DFT results

GGA-PBEsol predicts that the (10-10) AlCV2 MAX phase surface (thickness t = 10.0 Å) has a density of states within about 0.2 eV of the Fermi level of 0.767 states/eV per atom.

GGA-PBE gives Si8TaW2Zr in C222, #21 (remark: doubtful: it includes the strain energy of another functional's geometry) a formation energy of -0.3 eV per atom.

LDA gives a germanium substitutional on phosphorus (Ge_P) in InP2S7Tl in C2, #5 (substitution level 1/6) (remark: doubtful: the moment doesn't fit the electron count, so bands are partly filled on this k-mesh) a net spin moment of the cell of 0.513 μB and a largest spin moment on one atom of 0.190 μB.

PBE+D3(BJ) predicts that neutral antisite arsenic on the gallium sublattice (As_Ga) in Al2As2GaP in P3m1, #156 (24-site supercell, all Δμ = 0 relative to the elemental phases) (remark: doubtful: it includes the strain energy of another functional's geometry) has a formation energy of 2.1 eV.

PET-OMAD-S (machine-learned potential) gives a neutral vacancy on the platinum sublattice (V_Pt) in IrPtSi2 in P21/m, #11 (32-site supercell, all Δμ = 0 relative to the elemental phases) a formation energy of 2.5 eV.

PBE+D3(BJ) predicts that S7SeSn2Ti2 in Cm, #8 has a volume of 21 Å³ per atom.

r2SCAN+D4 predicts that the (101) surface of Bi2O2Se in I4/mmm (3.7 Å film) (remark: doubtful: it includes the strain energy of another functional's geometry) has a surface energy of 0.5 J/m².

HSE06@PBE predicts that CdGeSe2 in R3m, #160 has a computed smallest direct gap of 0.839 eV.

GGA-PBE gives the (100) As2Nb surface in C2/m, #12 (thickness t = 12.2 Å) a work function of 4.4 eV.

GGA-PBEsol gives the (11-20) N3TiVZr surface in P3m1, #156 (thickness t = 6.1 Å) a mean distance to the nearest neighbour of 1.987 Å, a distance between the film's outermost nuclei of 4.656 Å and a shortest distance between two atoms of 1.873 Å.

SCAN gives a bismuth substitutional on tin (Bi_Sn) in Ba2O6SnTi in Fm-3m, #225 (substitution level 1/4) (remark: doubtful) a net spin moment of the cell of 0.408 μB and a largest spin moment on one atom of 0.082 μB.

GGA-PBE gives a neutral O vacancy (next to 2 Al, 1 Cu and 1 In) in Cu2InAlO4 in C2/m (under -0.5% of biaxial strain in the (001) plane (on the ordered crystal's own axes), 32-atom cell, from the pure elements) (remark: doubtful: it includes the strain energy of another functional's geometry) a formation energy of 3.5 eV.

GGA-PBEsol gives AlGa3InN5 in P2/m, #10 a density of 7.123 g/cm³, a mean distance to the nearest neighbour of 2.115 Å, a lattice constant a of 5.236 Å, a lattice constant b of 3.022 Å, a lattice constant c of 12.53 Å and a β of the conventional cell of 98.02 °.

LDA gives a neutral vacancy on the gallium sublattice (V_Ga) (site 1 of 5) in AlAs6Ga5 in P3m1, #156 (periodic cell with 48 atoms) (remark: doubtful: the moment doesn't fit the electron count, so bands are partly filled on this k-mesh) a net spin moment of the cell of 0.572 μB and a largest spin moment on one atom of 0.137 μB.

rev-vdW-DF2 gives WMoSeTe3 in P3m1 a lattice constant a of 3.474 Å and a lattice constant c of 13.85 Å.

GGA-PBE gives the (110) zinc-blende AlP surface (thickness t = 7.7 Å) an electron affinity of 4.3 eV.